First-principles data

According to DD-r²SCANH with spin-orbit coupling, AgMoO2(AsO4) in No. 19 has a bandgap difference (lowest direct − fundamental, DD-r2SCANH) of 0.02 eV.
According to RPBE, HgSn3SbAs in No. 11 (remark: relaxed again to a volume 10% larger than its try's) has a CO adsorption energy (RPBE) of 0.00 eV.
At the DFT-r2SCAN level, Gd3CoGe2 in No. 62 shows a net magnetization of 3.51 μB per atom.
At the DFT-r2SCAN level, the SrPrInO4(010) surface in No. 19 shows a surface formation energy of 1.07 J m-2.
At the DFT-HSE06 level, AgGaTeSe in No. 9 shows a calculated lowest direct bandgap of 1.30 eV.
At the r²SCAN+rVV10 level, otavite (CdCO3) in R-3c shows an elastic shear modulus of 37 GPa and a Young's modulus of elasticity of 99 GPa.
According to DFT-r2SCAN, the Li11Nb12O36(114) surface in No. 1 (remark: perhaps lowered by a distortion) has a surface formation energy of 0.83 J m-2.
According to DFT-r2SCAN, Zr4Pd2O in No. 227 has an E_form of -1.25 eV atom⁻¹.